Task: estimate the r2SCAN-D4//ωB97X-D3(BJ) result for electron-induced heterolytic cleavage of gas-phase SiS into the Si cation and the S anion (remark: not checked against measurements).
Answer: thermochemical threshold energy at 0 K 12.41 eV